According to DFT (PBEsol), the band of the O-H stretch of hydrogen-bonded OH bonded to Si (one mode per cell) at the reacting site after the step O-H* + Ru(EtCp)(dmpd) → O-Ru(EtCp)* + Hdmpd (dmpd = 2,4-dimethylpentadienyl) on Q³ α-cristobalite SiO$_{2}$(101) surface (4.9 SiOH nm⁻²) (computational cell 1.6 nm² in area) (remark: not checked against measurements; the product may have lower forms) has an IR intensity per cell from the dynamic dipole normal to the surface of 32 km/mol.
At the rev-vdW-DF2 level, the band of the Si-Si stretch of SiH2 bonded to Cl and Si (mixed with the motion of the slab's own bonds; one mode per cell) at the reacting site after the step SiH2Cl2(g) → SiH2Cl* + Cl* (at the two atoms of one dimer (bare Si and bare Si)) on otherwise hydrogen-saturated 2×1 silicon (001) surface (computational cell 2.4 nm² in area) (remark: not checked against measurements; the product may have lower forms) shows an IR intensity per cell from the dynamic dipole normal to the surface of 1.3 km/mol.
At the r2SCAN+rVV10 level, the band of the antisymmetric N-H stretch of hydrogen-bonded NH2 bonded to Si (one mode per cell) on a-Si$_{3}$N$_{4}$ with 4.3 NH$_{2}$ sites/nm² and 4.3 NH sites/nm² (computational cell 1.2 nm² in area) (remark: not checked against measurements; one small patch, and a learned potential made the glass) shows an IR intensity per cell from the dynamic dipole normal to the surface of 0.9 km/mol.
At the rev-vdW-DF2 level, the band of the skeletal bend at N bonded to two C and Hf (mixed with the skeletal bend at Hf bonded to Ge and three N; N-C stretch of CH3 bonded to N; the highest in wavenumber of 3 such; one mode per cell) at the reacting site after the step Ge-H* + Hf(NEtMe)4 → Ge-Hf(NEtMe)3* + HNEtMe on H/Ge(100)-(2×1) at 1 ML coverage (one H on each dimerized Ge) (computational cell 1.3 nm² in area) (remark: not checked against measurements; the product may have lower forms) shows an IR intensity per cell from the dynamic dipole normal to the surface of 3.7 km/mol.